Computed values

HSE06 on r²SCAN geometries gives an O atom (bonded to 1 In, 2 Ga and 1 Zn at 1.91 to 2.21 Å) in low-density amorphous InGaZnO4 (5.24 g/cm³) (defect-free, quenched sample 1) (remark: such values missed their lab check; a learned potential made the glass) a nuclear quadrupole coupling constant C_Q of ¹⁷O of 4.10 MHz.